DFT results

Compound, Space group, Case, Theory, Remark, Substitution energy [eV]
SnSi4C5, "P3m1, No. 156", "In at the Sn position (InSn), 1 out of 4", RPBE, doubtful: it includes the strain energy of another functional's geometry, 0.65
CoMgGeO4, "Imma, No. 74", "Ga at the Ge position (GaGe), 1 out of 4", r2SCAN, doubtful: it includes the strain energy of another functional's geometry, -0.03
HfWS2Te2, "P-6m2, No. 187", "Bi at the Te position (BiTe), 1 out of 8", r2SCAN+rVV10, doubtful: it includes the strain energy of another functional's geometry, 0.28
In4AsP3, P-43m, "Si substituting for P, 1 in 12", PBE, doubtful, 1.58
lanthanum aluminate, "Imma, No. 74", "Zn at the Al position (ZnAl), 1 out of 8", optB86b-vdW, doubtful: it includes the strain energy of another functional's geometry, 6.56
Ni3Hf, "P63/mmc, No. 194", "Zr at the Hf position (ZrHf), 1 out of 6", r2SCAN, doubtful: it includes the strain energy of another functional's geometry, 0.24
Hg3SeTe2, "P3m1, No. 156", "I at the Se position (ISe), 1 out of 4", rev-vdW-DF2, doubtful: it includes the strain energy of another functional's geometry, -0.40
AlBN2, "Pm, No. 6", "O at the N position (ON) (4-fold site), 1 out of 16", PBEsol, -, -1.20
silica, "P1, No. 1", "Sb at the Si position (SbSi) (site 3 of 4), 1 out of 8", PET-OMat-S+D3(BJ) (machine-learned potential), -, 5.82
Li6SbBi, "R-3m, No. 166", "Mg at the Li position (MgLi) (next to 1 Bi, 10 Li and 3 Sb), in-plane biaxial strain of -0.5%, (0001) orientation (pseudocubic {111}), 1-in-24 substitution", PBEsol, doubtful, 1.20
Sc3InN4, Cmmm, "O substituting for N (next to 2 In and 4 Sc), 1 in 16", LDA, -, -2.86
Co23B6, "Fm-3m, No. 225", "Ni at the Co position (NiCo) (next to 4 Co), 1 out of 23", PBEsol, -, 0.26
ZnMg4O5, "R-3m, No. 166", "N at the O position (NO) (site 3 of 3), 1 out of 20", r2SCAN, doubtful: it includes the strain energy of another functional's geometry, 5.36
La3GaBr3, Pm-3m, "S substituting for Br, 1 in 12", PET-OMat-S (machine-learned potential), -, -0.46
Al3B5N8, Cm, "Ge substituting for Al (site 1 of 3), 1 in 6", r2SCAN, doubtful, 4.65
TaNbSi2C4, P3m1, "In substituting for Si (site 1 of 2), 1 in 8", WC, doubtful: it includes the strain energy of another functional's geometry, 1.91
HfTiC2, R-3m, "O substituting for C, 1 in 14", r2SCAN, -, -4.53
MoSiC2, "P-4m2, No. 115", "Ga at the Mo position (GaMo), 1 out of 8", LDA, doubtful: it includes the strain energy of another functional's geometry, -1.00
ZrHfC2, "R-3m, No. 166", "Mo at the Zr position (MoZr), in-plane biaxial strain of +1%, (0001) orientation (pseudocubic {111}), 1-in-8 substitution", LDA, doubtful: it includes the strain energy of another functional's geometry, 2.16
PtNiSi2, Pmn21, "Pd substituting for Ni, 1 in 8", PBE, -, -0.13
wolframite-type MnMoO4, P2/c, "W substituting for Mo, 1 in 4", PBEsol, -, -0.56
MoSn3S8, R-3m, "Al substituting for Sn, 1 in 6", PET-OMat-S (machine-learned potential), -, -1.21
sodium ferrite, "C2/m, No. 12", "Co at the Fe position (CoFe), 1 out of 8", PBEsol, doubtful, 0.46
lithium zinc thiophosphate, "I-4, No. 82", "Si at the P position (SiP), 1 out of 5", PBEsol, doubtful, 0.04
scheelite-type calcium selenate, -, "H at the O position (HO), 1 out of 16", r2SCAN+D3(BJ), doubtful: it includes the strain energy of another functional's geometry, 3.48
Al2Mg2Ba, "Cm, No. 8", "Si at the Al position (SiAl) (next to 3 Al and 3 Mg), 1 out of 12", PET-OMat-S (machine-learned potential), -, -0.39
Zn3Cd2S5, "Cm, No. 8", "Mg at the Zn position (MgZn) (site 2 of 3), 1 out of 9", PW91, doubtful: it includes the strain energy of another functional's geometry, -1.37
B20 cobalt monosilicide, -, "As at the Si position (AsSi), 1 out of 16", PBEsol, doubtful, 1.48
Al3PAs2, "Cm, No. 8", "Cd at the Al position (CdAl) (site 2 of 6), 1 out of 18", PBE, -, 1.70
Mo2STe3, "P3m1, No. 156", "As at the Te position (AsTe) (site 3 of 3), 1 out of 12", LDA, doubtful: it includes the strain energy of another functional's geometry, 0.25
Mo2SSe2Te, "P3m1, No. 156", "Sb at the Te position (SbTe) (site 2 of 2), 1 out of 6", LDA, doubtful: it includes the strain energy of another functional's geometry, 0.74
Co7Fe9, "Pm-3m, No. 221", "Zn at the Co position (ZnCo) (site 3 of 3), 1 out of 14", PBE, -, 0.47